First-principles data

Calculations on a (001)-oriented surface of Ta2NbGe6 (C222) (20.3 Å film) with DFT-PBEsol yield a density of states within about 0.2 eV of the Fermi level of 0.573 states/eV per atom.
Calculations on Ni7PtGeSi3 (Pm) with DFT-PBEsol (remark: doubtful: it includes the strain energy of another functional's geometry) yield an energy of mixing from Ni8GeSi3 and Pt8GeSi3 in the Pm structure of 5.819 meV/atom.
Calculations on a neutral In vacancy in zinc-blende InAs (F-43m) (32-atom cell) with DFT-HSE06 yield a net spin moment of the cell of 3 μB and a largest spin moment on one atom of 0.214 μB.
With DFT-r2SCAN, we obtain for a (010)-oriented surface of NbVO5 (Cm) (3.7 Å film) a mean distance to the nearest neighbour of 1.745 Å, a distance between the film's outermost nuclei of 2.728 Å and a shortest distance between two atoms of 1.618 Å.